Calculated properties

rev-vdW-DF2 predicts that adsorbed Rh(CO)3 on Rh(111) with preadsorbed O at 4.0 atoms/nm² (simulation cell of 1.01 nm² in the surface plane) (remark: the layer rearranges into a higher form than its reference, and a lower one may exist; the search may have missed a lower arrangement of the layer) has a shortest Rh(adsorbate)–Rh(surface) bond length of 2.55 Å, a d_min(C–Rh), adsorbate C to surface Rh of 1.97 Å, a maximum Rh-C bond length within the adsorbate of 2.01 Å, a maximum C-O bond length within the adsorbate of 1.23 Å and an intramolecular Rh–O bond length of the adsorbed species of 2.21 Å.